Computed values

| Crystal | Symmetry | System | Theory | Distance from V to its farthest first-shell neighbor [angstrom] | Average transverse strain [%] |
|---|---|---|---|---|---|
| V₂TiWO₈ | C2/m | +1.5% [100] uniaxial strain | DFT (PBE) | 2.019 | -0.565 |